[DFT-r2SCAN] substitutional nitrogen impurity (N_O) in amorphous In-Ga-Zn-O of composition In:Ga:Zn = 4:1:1, at an O site with original In–O bond lengths of 2.05, 2.18, 2.26 and 2.46 Å (remark: a learned potential made the glass; not checked against measurements, and a related check on crystals missed; a single hole may be bound too weakly; one site in one model): correlation energy U = 0.47 eV
[harmonic transition-state theory on r²SCAN+rVV10//rev-vdW-DF2] decomposition of adsorbed SiF2I to adsorbed SiFI and adsorbed F on the silicon-terminated (10-11) face of hexagonal MoSi2 (remark: the same calculation in rev-vdW-DF2 missed its lab check on barriers): log10(k1/s⁻¹), forward step, T = 200 °C = 9.4, log10(k1/s⁻¹), forward step, T = 300 °C = 9.9, log10(k1/s⁻¹), forward step, T = 400 °C = 10.2
[rev-vdW-DF2] bare Mo(110), ordered monolayer of the phosphonic acid C12H27O3P (R-PO(OH)2 → RPO3H* + ½ H2, R = dodecyl), 4.77 molecules per nm², 1 per cell (remark: not checked against measurements): reaction energy per molecule relative to the uncoated surface and gas-phase molecules (negative = favorable) = -3.80 eV, energy change per unit area on reaction of the gas with the uncoated surface (negative if energy is released) = -18.1 eV/nm², Φ_bare = 4.83 eV
[transition-state theory on r²SCAN+rVV10] OH-terminated amorphous Al2O3 (7.2 OH nm⁻²), reaction [C4H7O2]* + MoCl5 → Cl* + [C4H7O2]MoCl4* at a full inhibitor layer of butanoic acid (bound by nPrCOOH + OH* → C4H7O2* + H2O; 4.5 per nm²), 10 Pa gas pressure, 1.11 nm² cell (remark: not checked against measurements; from a constrained structure, not a true saddle; in the adsorbed product the ligand only bridges to the surface; one patch of a glass that a learned potential made; the constraint may raise the top; the slab has a lower form; with estimated vibrations): log10 of the back-reaction rate constant in s⁻¹ at 400 °C = 5.5
[HSE06 on r²SCAN geometries] amorphous indium gallium oxide with an atomic In:Ga ratio of 1:5, O atom (bonded to 2 In and 2 Ga; 2.68 Å from the defect) at an O vacancy holding one H (charge +1; as H on metal; the missing O was bonded to 1 In and 2 Ga; nearest metals Ga at 1.8 Å, In at 2.2 Å, Ga at 2.3 Å, Ga at 3.4 Å and Ga at 3.7 Å) (remark: such values missed their lab check; a learned potential made the glass): ¹⁷O NMR quadrupolar coupling parameter C_Q = -3.36 MHz
[DFT-r2SCAN] H_i in a-In-Ga-O (In:Ga = 1:1), H bound to a pair of In atoms at distances of 1.80 and 2.02 Å, q = -1, no O closer to H than the one at 2.62 Å (remark: a learned potential made the glass; this method's wavenumbers just missed their lab check): highest harmonic wavenumber of H = 1678 cm⁻¹, Bader charge on H = -0.44 e
[RPBE//rev-vdW-DF2] the reaction RhH(PF3)4(g) + 1/3 Si3H8(g) → RhSi(s) + 4 PF3(g) + 11/6 H2(g) (remark: this method missed its lab check, putting depositions too far uphill): electronic energy change of the reaction, ΔE = -0.11 eV, Gibbs reaction energy at 200 °C, all gases at 1 bar each = -3.40 eV, Gibbs reaction energy at 300 °C, all gases at 1 bar each = -4.02 eV, Gibbs reaction energy at 400 °C, all gases at 1 bar each = -4.62 eV
[optB88-vdW//rev-vdW-DF2] SiCl2 adsorbed on Si-terminated CoSi2(111) precovered with 10.8 O per nm², 1.12 nm² of surface per periodic cell (remark: the same calculation in rev-vdW-DF2 missed its lab check on clean surfaces; the surface itself rearranges; the layer rearranges into a lower form than its reference; an adsorbed state may be short-lived; the layer has a lower arrangement that the search missed; may include a further rebuilding of the surface): ΔE_ads (negative for stable adsorption) = -1.33 eV, adsorption energy penalty vs. the clean surface (positive = weaker binding) = 0.86 eV
[DFT-HSE06] adatom of H on free-standing monolayer WS2 (2H) under 4% biaxial tension (remark: the same atoms are lower as another defect; a carrier spreads over the cell; such sites, shapes and spins missed their lab check): M_tot (spin only, q = 0) = 1 Bohr magnetons, nearest-neighbor distance of the H atom (to S) in the 0 charge state = 1.35 Å, Δz of H above the outermost atomic plane (q = 0) = 1.21 Å, QB(H) at q = 0 = 0.08 e
[RPBE ΔSCF on r²SCAN+rVV10 geometries] clean TiN(100) slab, S atom (bonded to H and C, and to Ti of the surface) of intact adsorbed BuSH, at a coverage of 0.86/nm² (remark: not checked against measurements): core-level S 2p3/2 binding-energy shift (relative to S bonded to H and C in gaseous BuSH, after adding the adsorbate-free surface's work function) = -2.11 eV
[B3LYP-D4/C-PCM] first intermediate in the aqueous cleavage of the Si-O bond of SiF3-OSi(OH)3 (a cluster model of SiO2) by HF2⁻ with NH4⁺, 3 further explicit waters, etchant at 1 mol/L, its parts already together, associative path; at this point: adduct: Si-O bond distance (bond to the leaving group) = 1.645 Å
[rev-vdW-DF2] reaction Ni(iPr-dad)2(g) + Al(CH3CH(CH2)CH3)3(g) → NiAl(s) + 8 CH3CCH(g) + 4 HCN(g) + 23/2 H2(g), iPr-dad: 1,4-diisopropyl-1,4-diazabutadiene (remark: this method missed its lab check, putting depositions too far uphill): electronic energy change of the reaction, ΔE = 26.65 eV, Gibbs reaction energy at 200 °C, all gases at 1 bar each = 7.71 eV, Gibbs reaction energy at 300 °C, all gases at 1 bar each = 4.48 eV, Gibbs reaction energy at 400 °C, all gases at 1 bar each = 1.23 eV
[PBEsol on HSE06 geometries] sinoite (Si2N2O), point defect O_N, charge -2, spin 1/2, about C1 symmetry, nucleus: O with 2 Si at 1.60 to 1.66 Å, 1.66 Å from the atom with the most spin (remark: this charge is never the stable one): ¹⁷O hyperfine coupling (Axx + Ayy + Azz)/3 = -27.3 MHz, electron–nuclear dipolar coupling constant T for ¹⁷O (A∥ = A_iso + 2T) = -3.91 MHz, ¹⁷O quadrupolar coupling constant CQ = -4.65 MHz, Voronoi atomic spin population ρ = 0.034 electrons
[HSE06-D3(BJ)//r²SCAN+rVV10 with a CCSD(T) cluster correction] Si(111) with one H on each top Si atom, etch step (*Si)SiH2Cl + H(g) → *Si• + SiH3Cl(g) (H• breaking the last Si-Si back bond), simulation cell with a 1.15 nm² cross-section parallel to the surface (remark: not checked against measurements): adsorption energy E_ads prior to reaction, with negative values for exothermic adsorption = 0.00 eV, ΔE_rxn (separated reactants → separated products) = -0.88 eV, ΔE_rxn (separated reactants → adsorbed products, before desorption) = -1.18 eV, energy change on desorption of the gaseous product = 0.31 eV
[r²SCAN+rVV10] Rh_1 on Ta(100): nearest-neighbour distance to Ta at the preferred adsorption site = 2.62 Å, perpendicular height over the clean surface's highest atom, in the most favorable site = 1.45 Å, Bader charge q in the most favorable site = -1.17 e, absolute Hirshfeld spin moment of the adatom at its most stable site = 0.00 Bohr magnetons
[PBEsol ΔSCF on r²SCAN+rVV10 geometries] amorphous SiO2 with a surface OH density of 4.1 nm⁻², C atom (in C3H8HfN; bonded to 3 H and N) of the adsorbed product of the step O-H* + (O)2Hf(NEtMe)2* → (O)3Hf(NEtMe)* + HNEtMe (earlier: Hf(NEtMe)4 binds at O-H and loses NEtMe as HNEtMe, then the grafted group loses NEtMe as HNEtMe to another O-H), at a coverage of 0.69/nm² (remark: not checked against measurements; one small patch, and a learned potential made the glass; the surface is metastable, as it has a lower form; the product may have lower forms): EB(C 1s) − EB(C 1s of C bonded to 3 H and one N in gaseous TEMAH) = 0.57 eV